Calculated properties

## gas-phase dissociative electron attachment e⁻ + Mo(iPr)Cl5 → Mo(iPr)Cl4 + Cl⁻
r2SCAN-D4//ωB97X-D3(BJ) results
remark: not checked against measurements
thermochemical threshold energy at 0 K: -1.84 eV

## the gas-phase dissociative ionization e⁻ + SiH3(NEt2) → SiH2(NEt2)⁺ + H + 2 e⁻
PBE0-D3(BJ)//ωB97X-D3(BJ) results
remark: not checked against measurements
thermochemical threshold energy at 0 K: 9.77 eV

## gas-phase dissociative ionization e⁻ + MoCl3(NCMe)2 → MoCl3(NCMe) + MeCN⁺ + 2 e⁻, NCMe: acetonitrile
r2SCAN-D4//ωB97X-D3(BJ) results
remark: not checked against measurements
thermochemical threshold energy at 0 K: 12.78 eV

## AsBr⁻ formation by electron attachment to gas-phase AsFBr with loss of a neutral fluorine atom
ωB97M-V//ωB97X-D3(BJ) results
remark: not checked against measurements
thermochemical threshold energy at 0 K: 2.93 eV